Calculated properties

r2SCAN gives orthorhombic Cu3Sr2Ge5 [Ibam] an ε″ (interband, 0.5 eV) of 77, an ε″ (interband, 0.75 eV) of 41, an ε″ (interband, 1 eV) of 35, an ε″ (interband, 1.25 eV) of 18, an ε″ (interband, 1.5 eV) of 17 and an ε″ (interband, 2 eV) of 16. r2SCAN predicts that hexagonal ZnNiDy [P-62m] has an ε″ (interband, 0.5 eV) of 109, an ε″ (interband, 0.75 eV) of 57, an ε″ (interband, 1 eV) of 36, an ε″ (interband, 1.25 eV) of 31, an ε″ (interband, 1.5 eV) of 20 and an ε″ (interband, 2 eV) of 18. r2SCAN predicts that tetragonal ordered LaGa0.8Al0.2 [P4/mmm] has a d_NN(La–Ga) of 3.26 Å and a d_NN(La–Al) of 3.30 Å. r2SCAN+rVV10 predicts that monoclinic HfAc2Cs2S6 [C2/m] has a n(S 3p) per atom summed over filled states of 4.8 and a band center ε_3p − E_VBM of occupied S states of -1.23 eV.